Calculated properties

tetragonal Ag5Al2 (space group I4/mmm, #139), (110) surface plane, 4.3 Å slab; r2SCAN; work function Φ: 4.35 eV
cubic Sc6Sn2O (space group Fm-3m, #225), (111) surface plane, 15.3 Å slab; HSE06; work function Φ: 3.87 eV
orthorhombic LaIrIn2 (space group Cmcm, #63), (001) surface plane, 4.1 Å slab; r2SCAN; work function Φ: 3.84 eV
tetragonal IrCo2Al (space group P4/mmm, #123), (110) surface plane, 5.5 Å slab; PBEsol; work function Φ: 4.95 eV